First-principles data

Task: estimate the rVV10+U result for tungsten vanadium oxide (WVO₄) (space group P4̄2₁m, #113).
Answer: net spin moment 0.17 Bohr magnetons per atom

Q: What does MACE-MPA-0 (machine-learned potential) give for nickel tin antimonide (Ni₃Sn₂Sb₂) (space group Cm, #8)?
A: The ΔH_f is -0.21 eV atom⁻¹.

Q: What does HSE06@PBE give for lutetium bismuth aluminum oxide (LuBiAl₂O₆) (space group P4/mmm, #123) (pressure: 2.5 GPa)?
A: The calculated E_g is 4.35 eV.

Q: What does DFT-PBE give for Ba3ZrTi2O9 (space group Pmm2) (+3.38% shear strain between [010] and [100]) (remark: doubtful: the cell may not be fully relaxed)?
A: The calculated smallest direct gap is 2.491 eV.

Q: What does Stillinger-Weber (force field) give for ordered Cd₀.₅Hg₀.₅Te (space group P3m1, #156) (+1% [112̄0] uniaxial strain, lateral dimensions fixed) (remark: without LO-TO splitting)?
A: The highest phonon wavenumber at q = 0 (without LO–TO splitting) is 196 cm⁻¹.

Task: estimate the PET-OMat-S (machine-learned potential) result for an atomically thin sheet of WSSe (in-plane strain: -1%, biaxial).
Answer: lowest ω_opt(Γ) (< 0 if imaginary) 198.4 cm⁻¹

Q: What does EAM (force field) give for Fe₃Co₂Ni intermetallic (space group Cmmm, #65) (remark: doubtful: it relaxed to a cell whose proportions differ from the given one's by over 8%)?
A: The lowest ω_opt(Γ) (< 0 if imaginary) is 62.61 cm⁻¹.

Q: What does DFT-PBEsol give for CuPd₅P₂As₂ (space group Fmm2, #42) (-1.2% (010) biaxial strain)?
A: The cell length a is 7.591 Å, the b-axis lattice constant is 8.359 Å, the unit-cell edge length c is 10.86 Å, the mass density is 7.782 g/cm^3, the mean nearest-neighbor separation is 2.358 Å and the minimum distance from Cu to its nearest neighbors is 2.346 Å.

Q: What does PET-OMat-S (machine-learned potential) give for GeSc₂Te₄ (space group I4̄m2, #119)?
A: The cell volume per atom is 29.5 Å3/atom.

Task: estimate the PBE0 result for scandium gallium aluminum nitride (ScGaAl₂N₄) (space group P3m1, #156).
Answer: calculated smallest direct gap 5.126 eV

Q: What does DFT-PBE give for Mg2CdPAs (space group P3m1) (+2.4% biaxial strain in the (0001) plane, other dimensions held)?
A: The strain energy per atom is 10.11 meV atom⁻¹ and the mean biaxial stress (tension positive) is 3.148 GPa.

Task: estimate the GW (G0W0 from PBE) result for 2H-GaAs.
Answer: calculated E_g 0.95 eV
When GaAs (sphalerite, F-43m) is measured, the band gap is 1.42 eV (298 K).

Q: What does PET-OMat-S (machine-learned potential) give for Cu₂CoAl intermetallic (space group P3̄m1, #164) (+1.5% [0001] uniaxial strain)?
A: The strain energy per atom is 1.842 meV atom⁻¹ and the uniaxial stress (+ tensile, − compressive) is 3.108 GPa.

Q: What does DFT-r2SCAN give for LiIrAl₂ intermetallic (space group Fm3̄m, #225)?
A: The calculated E_g is 0.00 eV.

Task: estimate the DFT (LDA) result for hafnium tantalum silicide (HfTaSi₄) (space group Pmma, #51).
Answer: mass density 8.672 g/cm^3, mean nearest-neighbor separation 2.524 Å, cell length a 3.606 Å, b-axis lattice constant 3.568 Å, unit-cell edge length c 14.04 Å and Hf-site bond length averaged over the 10 nearest neighbours 2.732 Å

Q: What does r2SCAN+rVV10 give for Cd₄SSeTe₂ (space group Pm, #6)?
A: The ΔH_f is -0.52 eV atom⁻¹.